Calculated properties

Task: estimate the rev-vdW-DF2 result for hexagonal SnPbSSe [P-6m2].
Answer: theoretical minimum direct band gap 0.371 eV

Task: estimate the MACE-MPA-0 (machine-learned potential) result for monoclinic ScAlSi₂O₇ [C2].
Answer: Hill shear modulus 73.67 GPa, Young's modulus (Voigt–Reuss–Hill average) 192.7 GPa, Voigt-Reuss-Hill Poisson ratio ν_VRH 0.307, speed of sound (longitudinal, polycrystalline) 8.870 km s⁻¹, v_t (polycrystal) 4.676 km s⁻¹ and Debye temperature derived from elastic moduli 705.1 K

Q: What does LDA give for monoclinic NiTiGeSi [Pm] (under uniaxial strain of +2% in the [100] direction)?
A: The density of states N(E) averaged over approximately E_F ± 0.2 eV is 0.587 states/eV per atom.

Q: What does PET-OMat-S (machine-learned potential) give for tetragonal PtMnSr₂O₆ [P4/mmm]?
A: The minimum optical phonon frequency ω_min at the Γ point (imaginary modes negative) is -258.7 1/cm.